At the r2SCAN+SOC level, holes in trigonal CaIr2P2 (space group P3221) (remark: The undoped crystal's own electrons and holes change the coefficient by 10 μV/K or more up to 10¹⁸ per cm³ at 300 K, up to 10²⁰ at 600 K and up to 10²⁰ at 900 K, and the second set's often at heavier doping and lower temperature too. Those values, of which some even have their sign reversed, hang on the gap, and on giving electrons and holes the same relaxation time. r2SCAN usually makes a gap too narrow. HSE06 gives these bands a gap of 0.57 eV) shows a Seebeck coefficient at 300 K (doping 1e+18 per cm³) of 573 μV/K, a Seebeck coefficient at 300 K (doping 1e+19 per cm³) of 395 μV/K, a Seebeck coefficient at 300 K (doping 1e+20 per cm³) of 215 μV/K and a Seebeck coefficient at 300 K (doping 1e+21 per cm³) of 77 μV/K.
At the r2SCAN+SOC level, holes in monoclinic Re2SbO6 (space group C2/c) (remark: The undoped crystal's own electrons and holes change the coefficient by 10 μV/K or more up to 10²¹ per cm³ at 300 K, up to 10²¹ at 600 K and up to 10²¹ at 900 K, and the second set's often at heavier doping and lower temperature too. Those values, of which some even have their sign reversed, hang on the overlap, and on giving electrons and holes the same relaxation time. r2SCAN can close a real gap. HSE06 gives these bands no gap) shows a Seebeck coefficient at 300 K (doping 1e+18 per cm³) of -9 μV/K, a Seebeck coefficient at 300 K (doping 1e+19 per cm³) of -9 μV/K, a Seebeck coefficient at 300 K (doping 1e+20 per cm³) of -9 μV/K and a Seebeck coefficient at 300 K (doping 1e+21 per cm³) of -14 μV/K.
According to HSE06+SOC, electrons as charge carriers in cubic CaB6 (space group Pm-3m) has a Seebeck coefficient at 300 K (doping 1e+18 per cm³) of -425 μV/K, a Seebeck coefficient at 300 K (doping 1e+19 per cm³) of -233 μV/K and a Seebeck coefficient at 300 K (doping 1e+20 per cm³) of -79 μV/K.
According to HSE06+SOC, electrons as charge carriers in kotoite-type Cd3(BO3)2 has a Seebeck coefficient at 300 K (doping 1e+18 per cm³) of -371 μV/K, a Seebeck coefficient at 300 K (doping 1e+19 per cm³) of -184 μV/K and a Seebeck coefficient at 300 K (doping 1e+20 per cm³) of -54 μV/K.
According to r2SCAN+SOC, electrons as charge carriers in tetragonal MgZrN2 (space group I41/amd) (remark: The undoped crystal's own electrons and holes change the coefficient by 10 μV/K or more up to 10¹⁸ per cm³ at 900 K, and the second set's often at heavier doping and lower temperature too. Those values hang on the gap, and on giving electrons and holes the same relaxation time. r2SCAN usually makes a gap too narrow. HSE06 gives these bands a gap of 1.57 eV) has a Seebeck coefficient at 300 K (doping 1e+18 per cm³) of -373 μV/K, a Seebeck coefficient at 300 K (doping 1e+19 per cm³) of -186 μV/K and a Seebeck coefficient at 300 K (doping 1e+20 per cm³) of -55 μV/K.
At the r2SCAN+SOC level, electrons as charge carriers in triclinic Li2Sr6Cr2ON8 (space group P-1) shows a Seebeck coefficient at 300 K (doping 1e+18 per cm³) of -616 μV/K, a Seebeck coefficient at 300 K (doping 1e+19 per cm³) of -418 μV/K, a Seebeck coefficient at 300 K (doping 1e+20 per cm³) of -227 μV/K and a Seebeck coefficient at 300 K (doping 1e+21 per cm³) of -85 μV/K.
According to r2SCAN+SOC, electrons as charge carriers in monoclinic IrAsS4 (space group C2/m) (remark: The undoped crystal's own electrons and holes change the coefficient by 10 μV/K or more up to 10¹⁹ per cm³ at 600 K and up to 10¹⁹ at 900 K, and the second set's often at heavier doping and lower temperature too. Those values hang on the gap, and on giving electrons and holes the same relaxation time. r2SCAN usually makes a gap too narrow. HSE06 gives these bands a gap of 0.91 eV) has a Seebeck coefficient at 300 K (doping 1e+18 per cm³) of -343 μV/K, a Seebeck coefficient at 300 K (doping 1e+19 per cm³) of -160 μV/K, a Seebeck coefficient at 300 K (doping 1e+20 per cm³) of -47 μV/K and a Seebeck coefficient at 300 K (doping 1e+21 per cm³) of -33 μV/K.
At the r2SCAN+SOC level, electrons in TiFe4Si3 (space group P4/mmm) (remark: The undoped crystal's own electrons and holes change the coefficient by 10 μV/K or more up to 10²⁰ per cm³ at 300 K, up to 10²¹ at 600 K and up to 10²¹ at 900 K, and the second set's often at heavier doping and lower temperature too. Those values, of which some even have their sign reversed, hang on the gap, and on giving electrons and holes the same relaxation time. HSE06 gives these bands a gap of 1.10 eV) shows a Seebeck coefficient at 300 K (doping 1e+18 per cm³) of 193 μV/K, a Seebeck coefficient at 300 K (doping 1e+19 per cm³) of -89 μV/K, a Seebeck coefficient at 300 K (doping 1e+20 per cm³) of -385 μV/K and a Seebeck coefficient at 300 K (doping 1e+21 per cm³) of -203 μV/K.